Calculated properties

At the transition-state theory with Eckart tunneling on ωB97M-V//ωB97X-D3(BJ) level, the gas-phase oxidative addition Rh(C2H4)(acac) + CH4 → RhH(C2H4)(acac)(CH3) (acac: acetylacetonate) (remark: this method missed its lab check on rates; overstated, as the saddle lies below the reactants; may be far slower at low pressure) shows a log10 of the rate constant in cm³ molecule⁻¹ s⁻¹ (100 °C, high-pressure limit) of -13.2, a log10 of the rate constant in cm³ molecule⁻¹ s⁻¹ (200 °C, high-pressure limit) of -13.2, a log10 of the rate constant in cm³ molecule⁻¹ s⁻¹ (300 °C, high-pressure limit) of -13.1 and a log10 of the rate constant in cm³ molecule⁻¹ s⁻¹ (400 °C, high-pressure limit) of -13.1.
According to PBEsol on r²SCAN+rVV10 geometries, a wurtzite Al0.86B0.14N(0001) capacitor with short-circuited Pt(111) electrodes (8 cation planes thick, ordered alloy with zigzag chains of the rarer cation, fcc Pt strained to fit the film, abrupt single-domain model) (remark: the same calculation in r2SCAN+rVV10 missed its lab check; an electrode reconstructed; includes any change in the interface's bonding) has a change in the electron barrier on polarization switching (pointing away from the electrode minus toward it) of 0.04 eV.
According to r²SCAN+rVV10 on rescaled rev-vdW-DF2 geometries, the silicon atom adsorbed on the Al/Ru termination of RuAl(110) (1.3 Si atoms/nm², most stable site) (remark: the same calculation in rev-vdW-DF2 missed its lab check on pure metals; the slab may have a lower magnetic state) has an adsorption energy (Si taken from solid Si, negative if exothermic) of -1.16 eV.
According to r²SCAN, a vacancy on the Si site near the SiO2-on-4H-SiC(1-100) interface (1.1 Å into the 4H-SiC from interface 2, at a site bonded to 3 C + 1 O) (remark: one site in one model; one charge is only metastable; includes a wider rearrangement of the stack; its rebonding leaves an atom further out short of a bond; not converged with the cell's size; the same calculation in HSE06 missed its lab check) has a transition level above valence band of 4H-SiC (-3/-4) of 3.50 eV.
According to r²SCAN, a zinc–fluorine defect pair (Zn_Ga–F_i) in wurtzite gallium nitride in P63mc (charge -1, Cs symmetry, local vibrational mode: the 5th highest of 6, in a phonon gap) (remark: its lab check passed, but had no case like this) has an isotope shift of the harmonic wavenumber (¹⁵N in place of ¹⁴N at an N 2.20 Å from the defect's F) of -8.7 cm-1.
At the B3LYP-D4/C-PCM level, the first reaction intermediate formed when the H2PO4⁻ ion cleaves the Mo-O bond of MoO2(OH)-OMoO2OH (a model cluster for MoO3) in aqueous solution (3 further explicit waters, etchant at 1 mol/L, a path on which the metal first binds the new group; at this point: with the bond whole and a new group other than water on the metal) shows a Mo-O distance (bond to the leaving group) of 1.897 Å.
According to r²SCAN, a carbon–fluorine defect pair (CS–FS) in 2H-molybdenum disulfide in P63/mmc (2H polytype, at the measured lattice, charge -1, Cs symmetry, local vibrational mode: the 3rd highest of 4) has a share of the mode's kinetic energy (on the defect's C) of 0.85, a share of the mode's kinetic energy (on the defect's F) of 0.04, a share of the mode's kinetic energy (on a Mo 1.94 Å from the defect's C) of 0.04, a share of the mode's kinetic energy (on a Mo 1.99 Å from the defect's C, the higher in share of 2 such) of 0.03, a share of the mode's kinetic energy (on a Mo 1.99 Å from the defect's C, the lower in share of 2 such) of 0.03 and an angle of the motion from the c axis (for the defect's C) of 4 degrees.
According to HSE06, Hf on Si's site next to Mg on Si's site in alpha-quartz SiO2 in P3221 (charge -1, spin 1/2, about C1 symmetry, nucleus: Si with 4 O at 1.58 to 1.62 Å, 4.99 Å from the atom with the most spin) (remark: HSE06, which gave the structure, may spread the hole too far; the isotropic part lacks core polarization) has a principal ²⁹Si hyperfine value (smallest in size) of -0.37 MHz, a principal ²⁹Si hyperfine value (middle in size) of -0.44 MHz and a principal ²⁹Si hyperfine value (largest in size) of -1.10 MHz.
At the level of a mean-field microkinetic model on optB88-vdW//rev-vdW-DF2 (worse than guessing on published processes), plasma-free, thermal ALD of MnP-type RhSi on its own Si-terminated (011) face (indexed with b < a < c), dosing RhH(PF3)4 before SiH2I2 (doses: 10 Pa for 2 s then 100 Pa for 10 s, with 5 s purges) (remark: this model missed its lab check; growth from the precursor alone may be false; some by-products' volatility is assumed; no growth of RhSi, with solid SiP favoured; that may be false, as this functional puts deposition too far uphill; not yet steady) shows a net Rh growth per cycle (400 °C) of 0.047 atoms/nm² and a net Si growth per cycle (400 °C) of 0.063 atoms/nm².
According to HSE06 on r²SCAN+rVV10 geometries, a (001) superlattice of perovskite BaTiO3 and BaSnO3 (2 and 2 cation planes in turn, stress-free, space group Amm2) (remark: not checked against measurements) has a calculated band gap of 3.41 eV.
According to r²SCAN+rVV10, the reaction Si-O + HBr → Si-Br + H-O of one molecule with one Si-O bond in amorphous MgSiO3 network (at one 1.61 Å bond picked as typical, with the attacked Si bonded to 4 O, and the leaving O to 1 Si and 2 Mg at angles of 112° and 125° to the bond) (remark: this method missed its lab check on reaction energies; a learned potential made the glass; other bonds change too; the search is unsure in glasses with a metal; the molecule splits at another bond first; counted from a lower form of the glass) has a reaction energy (from the free gas and the empty glass, negative if favourable) of 1.29 eV.
According to r²SCAN+rVV10//rev-vdW-DF2, Co(iPr-dad)2 adsorbed on Si-terminated CoSi2(111) precovered with 0.7 iPr-dad per nm² (1.49 nm² cell, iPr-dad: 1,4-diisopropyl-1,4-diazabutadiene) (remark: the same calculation in rev-vdW-DF2 missed its lab check on clean surfaces) has an adsorption energy (negative if bound) of -1.42 eV and a change in adsorption energy from the clean surface (positive if weaker) of 0.03 eV.
According to r²SCAN, a Ga atom (neighbours O at 1.83 and 1.86 Å; H at 1.73 Å; nearest metal Zn at 3.00 Å; 1.73 Å from the defect) with the most spin in its sphere at an O vacancy holding one H (charge 0; as H on metal; the missing O was bonded to 1 Ga and 2 Zn; nearest metals Zn at 1.6 Å, Zn at 1.8 Å, Ga at 2.2 Å, Zn at 3.3 Å and Ga at 3.3 Å) in reduced-density amorphous InGaZnO4 (ρ = 5.53 g cm⁻³) (remark: not checked against measurements; a learned potential made the glass; this method's Ga and In couplings were 30 to 70% too small in two measured radicals; the isotropic part lacks core polarization; this form is never the stable one in HSE06) has an isotropic ⁶⁹Ga hyperfine coupling of 3229 MHz, a principal ⁶⁹Ga hyperfine value (smallest in size) of 3147 MHz, a principal ⁶⁹Ga hyperfine value (middle in size) of 3152 MHz and a principal ⁶⁹Ga hyperfine value (largest in size) of 3389 MHz.
At the RPBE//r²SCAN+rVV10 level, the etch step (*Si)3CH + OH(g) → (*Si)3C• + H2O(g) (OH• taking H) on 4H-SiC(000-1) with every top-layer C atom bearing a single H (0.98 nm² cell) (remark: r2SCAN+rVV10 missed its lab check on barriers; no saddle was found; on the hexagonally stacked one of this polytype's two terraces; semilocal DFT tends to lower or remove radicals' barriers) shows an overall barrier (largest rise from any state to a later one, desorption included) of 0.08 eV.
According to PBEsol on HSE06 geometries, an aluminum–yttrium defect pair (AlLa–YLa) in hexagonal lanthanum oxide (charge +1, spin 1/2, about C1 symmetry) (remark: a lower, rearranged state exists) has a net spin on all the Al atoms of 0.00 electrons, a net spin on all the La atoms of 0.00 electrons, a net spin on all the O atoms of 1.01 electrons and a net spin on all the Y atoms of -0.01 electrons.
At the rev-vdW-DF2 level, atomic O coadsorbed with 5.3 preadsorbed I atoms per nm² on Mo(110) (1.12 nm² cell) (remark: this method missed its lab check on clean surfaces) shows a formation energy (against H2O(g) and H2(g)) of -1.49 eV and a change in adsorption energy from the clean surface (positive if weaker) of 0.34 eV.
At the r²SCAN+rVV10 level, a shorted capacitor of wurtzite Al0.67Sc0.33N (0001) on Pt(111) and under Au(111) (8 cation planes thick, ordered alloy with zigzag chains of the rarer cation, fcc Pt and fcc Au strained to fit the film, abrupt single-domain model, polarized toward the top interface, at the interface that the polarization points away from) (remark: not checked against measurements) shows a distance from the film's outermost cations to the electrode's first plane of 2.56 Å, a buckling of the electrode's first plane of 0.40 Å, a Bader charge of the nearer half of the electrode of 0.47 e/nm², a mean Bader charge of the film's outermost N of -1.84 e and a greatest height of the film's N beyond its outermost cations of 0.49 Å.
According to r²SCAN, zinc oxide in P63mc (wurtzite structure, in tension along [2-1-13], other stresses relaxed) has a strain energy (at 20.6% tensile strain) of 162.7 meV/atom.
According to r²SCAN on r²SCAN+rVV10 geometries, a C atom (bonded to 3 H and Ga; one of 3 alike) of intact adsorbed GaMe3 on AlN(10-10), with one OH on each top Al and one H on each top N (coverage 1.08 per nm²) (remark: the surface is metastable, as it has a lower form) has a Bader charge of C (ground state) of -0.39 e, a Bader charge of C (with the core hole, counting its charge) of -1.22 e, an adsorbate's gain of Bader electrons with the core hole (which overstates the charge transfer) of 0.08 and a range of the initial-state C 1s shifts over the like atoms (highest less lowest) of 0.40 eV.
According to r²SCAN on r²SCAN+rVV10 geometries, an unsupported (111) nanosheet comprising 6 cationic layers of orthorhombic Pca21-ZrO2 (polar axis c, with 1 × (OH⁻ added on the positive face and H⁺ added on the negative face), doped with 1 Ti for Zr per 46 Å² cell, dopants in the outermost cation layer at the polarization's negative face) (remark: not checked against measurements) has a solution energy (taking up rutile TiO2 and giving off monoclinic ZrO2) of 0.186 eV per Ti.
According to r²SCAN+rVV10, a single F adatom on W(211) (remark: this method missed its lab check on barriers; the program warned about an electronic state; the slab's magnetism may be an artefact) has a hopping diffusion barrier in the easiest direction of 0.356 eV and a hopping diffusion barrier in the second easiest direction of 1.576 eV.
According to HSE06, interstitial F in amorphous In-Ga-Zn-O with an In:Ga:Zn atomic ratio of 5:1:6 (mean over sites) (remark: a learned potential made the glass; not checked against measurements; a lower hop is often missed; one hop doesn't show how mobile it is) has a lowest single-hop barrier (charge -1, F moves to another place) of 0.92 eV.
At the HISS level, a zinc–vacancy defect pair (ZnIn–VIn) in bixbyite indium oxide in Ia-3 (on the In site with 6 O neighbours at a mean 2.18 Å and the In site with 6 O neighbours at a mean 2.19 Å, net spin 3 μB at charge +1 and 2 μB at charge 0) (remark: the same atoms are lower as another defect; the spin is unsure; this method missed its lab check) shows a transition level above valence band (+1/0) of 1.29 eV and a transition level below conduction band (+1/0) of 2.25 eV.
At the PBEsol on HSE06 geometries level, a nitrogen–silicon defect pair (NO–SiHf) in HZO in Pc (polar orthorhombic phase, Hf and Zr in alternate (001) planes, charge +2, spin 1/2, on the O site with 2 Hf and 2 Zr at a mean 2.19 Å, about C1 symmetry, nucleus: Zr with 6 O at 2.00 to 2.17 Å and 1 N at 2.39 Å, 2.39 Å from the atom with the most spin) (remark: the isotropic part is numerically unsure by about 3 MHz; the isotropic part lacks core polarization) shows an isotropic ⁹¹Zr hyperfine coupling a of 4.93 MHz.